Calculated properties

formula, system, theory, remark, result
Si–N bond rupture upon HF attack on the silicon nitride model compound Si(OH)3-NHSiH3 in aqueous media, "explicit solvation by 6 further H2O, 1 mol dm⁻³ etchant, by an associative mechanism", LC-ωPBE-D3(BJ)/SMD//B3LYP-D4, this method missed its lab check; ωB97M-V's Si-N barriers are far below those from measured etch rates, Gibbs free energy of activation ΔG‡ at 25 °C for the greatest climb from the reactants or any previously reached minimum 53.3 kJ/mol; base-10 logarithm of the per-bond Eyring rate in s⁻¹ at 25 °C and an etchant concentration of 1 mol L⁻¹ 3.5
the aqueous cleavage of the Zr-O bond of ZrF3-OZr(OH)3 (a cluster model of ZrO2) by HF with H3O⁺, "3 further explicit waters, etchant at 1 mol/L, its parts already together, a path on which the metal first binds the new group", ωB97M-V/SMD//B3LYP-D4, "this method missed its lab check; the metal has fewer neighbors than in many solids, so may react far more easily than its film; the metal may hold too few waters; ωB97M-V's barriers on metals are below measured ones; forms with a further bridge, which can be much lower, were left out", "Gibbs free energy of activation ΔG‡ at 25 °C for the greatest climb from the reactants or any previously reached minimum 40.7 kJ/mol; log₁₀(k_TST/s⁻¹) per bond (25 °C, [preassociated etchant] = 1 M) 5.7"
the aqueous cleavage of the Si-H bond of Si(GeH3)3-H (a cluster model of SiGe) by F⁻ with NH4⁺, "3 further explicit waters, etchant at 1 mol/L, its parts already together, associative path", LC-ωPBE-D3(BJ)/SMD//B3LYP-D4, this method missed its lab check, "Gibbs free energy of activation ΔG‡ at 25 °C for the greatest climb from the reactants or any previously reached minimum 110.1 kJ/mol; log₁₀(k_TST/s⁻¹) per bond (25 °C, [preassociated etchant] = 1 M) -6.5"
reaction of H3PO4 with the titanium silicate model compound TiF3-OSi(OH)3 to break the Ti–O bond under aqueous conditions, "microsolvated by 3 extra waters, 1 mol/L etchant, metal binds the entering ligand first", LC-ωPBE-D3(BJ)/SMD//B3LYP-D4, "this method missed its lab check; the metal has fewer neighbors than in many solids, so may react far more easily than its film; the metal may hold too few waters; ωB97M-V's barriers on metals are below measured ones; forms with a further bridge, which can be much lower, were left out", Gibbs free energy of activation ΔG‡ at 25 °C for the greatest climb from the reactants or any previously reached minimum 47.3 kJ/mol; base-10 logarithm of the per-bond Eyring rate in s⁻¹ at 25 °C and an etchant concentration of 1 mol L⁻¹ 4.5
"Si(GeH3)2(OH)-GeH3 + NH4⁺/F⁻ (aqueous Si–Ge cleavage, SiGe cluster model)", "3 extra explicit H2O, [preassociated etchant] = 1 M, associative mechanism", LC-ωPBE-D3(BJ)/SMD//B3LYP-D4, this method missed its lab check; ωB97M-V's barriers for Ge and SiGe are far above those from measured etch rates, "Gibbs free energy of activation ΔG‡ at 25 °C for the greatest climb from the reactants or any previously reached minimum 67.2 kJ/mol; log₁₀(k_TST/s⁻¹) per bond (25 °C, [preassociated etchant] = 1 M) 1.0"
rupture of the Sn–N bond of Sn(OH)3-NHSn(OH)3 (a molecular model of the oxidised surface of tin nitride) by the OH⁻ anion in water, "3 additional explicit water molecules, 1 M etchant, hydrolysis", PBE0-D3(BJ)/SMD//B3LYP-D4, "this method missed its lab check; the metal has fewer neighbors than in many solids, so may react far more easily than its film; the metal may hold too few waters; ωB97M-V's barriers on metals are below measured ones; forms with a further bridge, which can be much lower, were left out", Gibbs free energy of activation ΔG‡ at 25 °C for the greatest climb from the reactants or any previously reached minimum 61.2 kJ/mol; base-10 logarithm of the per-bond Eyring rate in s⁻¹ at 25 °C and an etchant concentration of 1 mol L⁻¹ 2.1
the aqueous cleavage of the Si-N bond of Si(OPO(OH)2)(OH)2-NHSiH3 (a cluster model of nitride in phosphoric acid) by H2PO4⁻, "3 further explicit waters, etchant at 1 mol/L, associative path", ωB97M-V/SMD//B3LYP-D4, this method missed its lab check; ωB97M-V's Si-N barriers are far below those from measured etch rates, Gibbs free energy of activation ΔG‡ at 25 °C for the greatest climb from the reactants or any previously reached minimum 34.5 kJ/mol; base-10 logarithm of the per-bond Eyring rate in s⁻¹ at 25 °C and an etchant concentration of 1 mol L⁻¹ 6.7
"aqueous SiF3-N(CH3)SiH3 + HF reaction (Si–N cleavage, SiCN cluster model)", "explicit solvation by 3 further H2O, 1 mol dm⁻³ etchant, by an associative mechanism", ωB97M-V/C-PCM//B3LYP-D4, this method missed its lab check; ωB97M-V's Si-N barriers are far below those from measured etch rates, Gibbs free energy of activation ΔG‡ at 25 °C for the greatest climb from the reactants or any previously reached minimum 57.0 kJ/mol; base-10 logarithm of the per-bond Eyring rate in s⁻¹ at 25 °C and an etchant concentration of 1 mol L⁻¹ 2.8
Si–N bond cleavage in the silicon nitride cluster model Si(NH2)2(OH)-NH2 by two HF molecules in aqueous solution, "microsolvated by 3 additional H2O, c(preassociated etchant) = 1 mol/L, competing associative path, not the lowest path found", DLPNO-CCSD(T)/CBS//B3LYP-D4 plus ωB97M-V/SMD solvation, this method missed its lab check; ωB97M-V's Si-N barriers are far below those from measured etch rates, Gibbs free energy of activation ΔG‡ at 25 °C for the greatest climb from the reactants or any previously reached minimum 52.6 kJ/mol
"aqueous-phase oxidation of SiF2-Si at its Si-Si bond (edge site, H-passivated Si10 cluster, (100) model) by H2O2 with HF", "3 additional explicit water molecules, 1 M preassociated etchant, stepwise oxidation", ωB97M-V/C-PCM//B3LYP-D4, this method missed its lab check, "Gibbs free energy of activation ΔG‡ at 25 °C for the greatest climb from the reactants or any previously reached minimum 72.5 kJ/mol; log₁₀(k_TST/s⁻¹) per bond (25 °C, [preassociated etchant] = 1 M) 0.1"
the aqueous cleavage of the Si-O bond of Si(CH3)2(OH)-OSi(OH)3 (a cluster model of a low-k organosilicate) by HF2⁻, "3 further explicit waters, etchant at 1 mol/L, an alternative to the lowest path found, direct path with no adduct", ωB97M-V/C-PCM//B3LYP-D4, this method missed its lab check, Gibbs free energy of activation ΔG‡ at 25 °C for the greatest climb from the reactants or any previously reached minimum 85.7 kJ/mol
"aqueous SiF3-NHBH2 + HF reaction (Si–N cleavage, SiBN cluster model)", "explicit solvation by 3 further H2O, 1 mol dm⁻³ etchant, by an associative mechanism", DLPNO-CCSD(T)/CBS//B3LYP-D4 plus ωB97M-V/SMD solvation, this method missed its lab check; ωB97M-V's Si-N barriers are far below those from measured etch rates, Gibbs free energy of activation ΔG‡ at 25 °C for the greatest climb from the reactants or any previously reached minimum 48.7 kJ/mol; base-10 logarithm of the per-bond Eyring rate in s⁻¹ at 25 °C and an etchant concentration of 1 mol L⁻¹ 4.3